DFT results

Task: estimate the DFT-LDA result for Nb3Pd2 in I4/mmm (+3% biaxial strain in the (001) plane).
Answer: calculated bandgap 0.00 eV

Q: What does MACE-MPA-0+D3(BJ) (machine-learned potential) give for InAl2B2N5 in Imm2 (+1.5% uniaxial strain along [001])?
A: The V/N is 9.2 Å^3/atom.